Calculated properties

* trigonal MgGeN₂ in P3m1, biaxially strained by +1% in the (0001) plane: DFT-r2SCAN strain energy 2.648 meV per atom, mean in-plane stress (negative in compression) 3.218 GPa